Computed values

Compound & Space group & System & Method & Remark & Result \\
\hline
magnesium aluminate & Fd3̄m & spinel structure, in tension along [110], other stresses relaxed & DFT-r2SCAN & past the first instability in r2SCAN & ε_trans (⊥ load, ⊥ [001]) at ε_axial = +32.5% 0.3 %; ε_trans (⊥ load, ⊥ [001]) at ε_axial = +35% 0.2 %; ε_trans (⊥ load, ⊥ [001]) at ε_axial = +37.5% 0.2 %; ε_trans (⊥ load, ⊥ [001]) at ε_axial = +40% 0.2 % \\
Mo & Im-3m & ordered alloy with Mn on 1 of 16 Mo sites, neutral Mo15Mn cell of symmetry Pm-3m, in tension along [100], other stresses relaxed & DFT-r2SCAN & - & ε_trans (⊥ load, ⊥ [010]) at ε_axial = +13.4% -3.7 %; ε_trans (⊥ load, ⊥ [010]) at ε_axial = +15% -4.3 %; ε_trans (⊥ load, ⊥ [010]) at ε_axial = +17.5% -5.3 % \\